otherwise pristine GaAs(001)-(2×4)β2, reaction SiH3* → SiH2* + H* (decomposition of an adsorbed fragment; the group's H moves to a surface As atom that is three or more bonds from its site, and its Si atom bonds to a surface Ga atom that is two bonds from its site) at a threefold atom at the trench's edge and the dimer atom that it bears (Ga-SiH3 and As-H), 2.55 nm² cell by r2SCAN+rVV10 → d(H-As) of the new bond, product 1.51 Å, d(Si-Ga) of the new bond, product 2.49 Å